First-principles data

With r2SCAN+rVV10, we obtain for Ge4Te9 [#29] a shear modulus of 9.1 GPa, a modulus of elasticity of 22.5 GPa, a Poisson's ratio (μ) of 0.23, a crystallographic density Dx of 5.13 g/cm3, a bulk modulus of elasticity of 12.3 GPa and a universal anisotropy factor AU of 1.4.
Calculations on RhV6As [#200] with r²SCAN yield a mean Bader atomic volume of vanadium of 11.2 Å^3, a mean Bader atomic volume of rhodium of 20.2 Å^3 and a mean Bader atomic volume of arsenic of 18.9 Å^3.